r²SCAN predicts that the (100) surface plane of tetragonal Bi1 Se1 Y1 (#129) (10.6 Å film) has a work function Φ of 4.6 eV.
WC predicts that tetragonal Ba1 O8 Sr1 W2 (#82) has an isotropic shear modulus μ (Hill approximation) of 28.55 GPa, a Young's modulus (Voigt–Reuss–Hill average) of 75.11 GPa, a highest Gamma-point phonon wavenumber of the calculated cell of 920.7 cm⁻¹, an isotropic Poisson ratio (VRH) of 0.315, an isotropic aggregate VP of 4.062 km s⁻¹ and a transverse elastic wave velocity in the polycrystal of 2.109 km s⁻¹.
rMS-RPBEl predicts that tetragonal Au1 Ni3 Zn2 (#123) has a DOS near EF (about ±0.2 eV) of 0.444 states/eV per atom.
r²SCAN gives neutral interstitial O (O_{i}) in monoclinic Cu1 Rh3 (#12) (32-atom cell) a maximum change in position of a host atom of 0.131 Å.
r²SCAN predicts that the (110) surface plane of orthorhombic Cu1 Pd3 Zn1 (#63) (7.9 Å film) has an average nearest-neighbour interatomic distance of 2.539 Å, a separation of the film's two opposite outermost atomic planes of 7.220 Å and a minimum atomic pair distance r_min of 2.449 Å.
HSE gives a substitutional Sr impurity at the La site (Sr_{La}) in tetragonal Ca2 La1 Mg3 (#123) (1 in 4) a ΔE_sub of 0.2 eV.
r²SCAN predicts that neutral interstitial H (H_{i}) in cubic Fe1 S1 Se1 (#198) (24-atom cell) has a maximum change in position of a host atom of 0.079 Å.
DFT-LDA predicts that a neutral Pd vacancy (V_{Pd}) (site 2 of 4) in monoclinic Cu3 Pd7 (#12) (30-atom cell) has a DOS near EF (about ±0.4 eV) of 1.071 states/eV per atom.